H-modified Si(100) (8.5 H atoms/nm² added to the clean p(2×2) buckled-dimer surface), recoil ejection of SiH2 from the surface, recoil group: whole SiH2, direction: outward normal, Si-Si bonds to surface: 2, depth of group's Si below highest atom: 1.28 Å, cell: 1.18 nm², temperature: 0 K by r²SCAN (remark: Bader's method divides the host's own bonds unreliably) → pre-kick Bader charge of the kicked Si 1.22 e, average net atomic charge (Bader) per Si atom bonded to it before the recoil is applied 0.03 e